Calculated properties

GGA-PBEsol predicts that B4 Os3 Re1 (P-6m2) has a calculated density of 16.19 g/cm³ and a DOS(EF) of 0.27 per eV per atom.
r²SCAN gives orthorhombic indium vanadate a calculated density of 4.69 g/cm³, a decomposition energy (negative if stable) of -44 meV atom⁻¹ and a cohesive energy of the solid of 5.35 eV atom⁻¹. Measurements on InVO4 (phase not stated) find a density of 4.61 g/cm³ (crystalline phase).
r²SCAN gives Ag2 Au3 S4 Se1 (C2/m) a calculated density of 7.61 g/cm³, a decomposition energy (negative if stable) of 10 meV atom⁻¹ and a cohesive energy of the solid of 3.15 eV atom⁻¹.
r²SCAN gives B2 Br1 Co2 Pr2 (I4/mmm) a calculated density of 6.93 g/cm³, a decomposition energy (negative if stable) of 23 meV atom⁻¹ and a DOS(EF) of 0.48 per eV per atom.
r²SCAN predicts that Ge4 Mo3 Si2 (I4/mmm) has a calculated density of 8.09 g/cm³, a decomposition energy (negative if stable) of 55 meV atom⁻¹, a cohesive energy of the solid of 4.84 eV atom⁻¹ and a DOS(EF) of 0.08 per eV per atom.
r²SCAN predicts that Ba3 Li3 P2 Zn2 (R3m) has a calculated density of 3.98 g/cm³ and a cohesive energy of the solid of 2.75 eV atom⁻¹.
r²SCAN gives Ag1 Na1 O4 Sc2 (R-3m) a calculated density of 4.89 g/cm³, a decomposition energy (negative if stable) of 58 meV atom⁻¹ and a cohesive energy of the solid of 5.67 eV atom⁻¹.
r²SCAN gives Ca1 Pt1 Si2 Zn1 (I4mm) (non-spin-polarized) a calculated density of 6.56 g/cm³, a cohesive energy of the solid of 4.30 eV atom⁻¹ and a DOS(EF) of 0.33 per eV per atom.